Calculated properties

| crystal | symmetry | case | method | remark | lowest plasmon energy for the electric field along the most conductive direction or averaged over directions [eV] |
|---|---|---|---|---|---|
| hexagonal KPtB | P-6m2, hexagonal | - | r2SCAN, for the best-conducting or the mean polarisation | - | 2.01 |
| tetragonal Li<sub>2</sub>In<sub>3</sub> | P4/mmm, tetragonal | - | r2SCAN, for the best-conducting or the mean polarisation | - | 11.43 |
| cubic LuY<sub>3</sub>Te<sub>4</sub> | Pm-3m, cubic | - | r2SCAN, for the best-conducting or the mean polarisation | - | 2.42 |
| orthorhombic NbPdSi | Pnma, orthorhombic | - | r2SCAN+rVV10, for the best-conducting or the mean polarisation | - | 20.66 |
| hexagonal Li<sub>2</sub>Zn<sub>3</sub>Ga | P6<sub>3</sub>/mmc, hexagonal | - | r2SCAN, for the best-conducting or the mean polarisation | - | 12.39 |
| cubic PuB<sub>6</sub> | Pm-3m, cubic | - | r2SCAN, for the best-conducting or the mean polarisation | above a zero of ε1 at 0.30 eV that is too damped to count | 18.42 |
| tetragonal KCuTe<sub>2</sub> | P4/nmm, tetragonal | wavelength: 633, thickness: 10 | r2SCAN, for the best-conducting or the mean polarisation | - | 2.88 |
| rhombohedral YNiGa<sub>4</sub>Ge<sub>2</sub> | R-3m, rhombohedral | - | r2SCAN+rVV10, for the best-conducting or the mean polarisation | - | 15.47 |